r²SCAN+rVV10 gives Zn3Au2IrZr3 [No. 189] a near-Fermi-level density of states (DOS, window half-width ≈ 0.2 eV) of 0.571 states/eV per atom. HSE06 predicts that AlNb [No. 227] has a near-Fermi-level density of states (DOS, window half-width ≈ 0.2 eV) of 0.444 states/eV per atom. LDA gives Zn2Ag2Y [No. 139] (+2.4% (110) biaxial strain) a near-Fermi-level density of states (DOS, window half-width ≈ 0.2 eV) of 0.557 states/eV per atom. OFR2 gives Bi2AuNi [No. 164] (in the NiAuSn2 lattice) a near-Fermi-level density of states (DOS, window half-width ≈ 0.2 eV) of 0.408 states/eV per atom. PBEsol+SOC gives Fe2Si [No. 164] (biaxially strained by +1% in the (0001) plane, cell otherwise fixed) a near-Fermi-level density of states (DOS, window half-width ≈ 0.2 eV) of 0.603 states/eV per atom, a max. atomic spin moment m_s of 2.538 μ_B and a maximum on-site orbital magnetic moment (absolute value) of 0.045 μ_B. r2SCAN gives Al3CoRu2 [No. 123] a near-Fermi-level density of states (DOS, window half-width ≈ 0.2 eV) of 0.607 states/eV per atom, a Hill-averaged shear modulus G_H of 122.6 GPa, a polycrystalline Young's modulus (Hill) of 308.1 GPa, an elastic stiffness c11 of 342.6 GPa, an elastic stiffness c12 of 138.3 GPa and an elastic stiffness c13 of 145.3 GPa. PBEsol predicts that ZnFeLa2O6 [No. 148] (pressurized to 15 GPa) has a near-Fermi-level density of states (DOS, window half-width ≈ 0.2 eV) of 0.515 states/eV per atom, a degree of spin polarisation around E_F of -100 % and a max. atomic spin moment m_s of 1.593 μ_B. AM05 predicts that CdCa4Ba [No. 123] (-3% (001) biaxial strain) has a near-Fermi-level density of states (DOS, window half-width ≈ 0.2 eV) of 1.237 states/eV per atom and a direction-averaged in-plane stress σ_ip (positive for tension) of -0.459 GPa. HSE06 predicts that Ga2Ru2YC [No. 123] has a near-Fermi-level density of states (DOS, window half-width ≈ 0.2 eV) of 0.416 states/eV per atom, a Hill-averaged shear modulus G_H of 103.2 GPa, a polycrystalline Young's modulus (Hill) of 259.0 GPa, an elastic stiffness c11 of 389.0 GPa, an elastic stiffness c12 of 133.6 GPa and an elastic stiffness c13 of 83.33 GPa. optB88-vdW gives SnAgF6 [No. 2] a near-Fermi-level density of states (DOS, window half-width ≈ 0.2 eV) of 0.600 states/eV per atom. PBEsol gives Cd3STe2 [No. 5] (in the Hg3STe2 lattice) a near-Fermi-level density of states (DOS, window half-width ≈ 0.2 eV) of 0.030 states/eV per atom. r²SCAN+D3(BJ) predicts that NiSe2 [No. 164] has a near-Fermi-level density of states (DOS, window half-width ≈ 0.2 eV) of 0.434 states/eV per atom and a mean Fermi velocity ⟨v_F⟩ of 4.969 10⁵ m/s.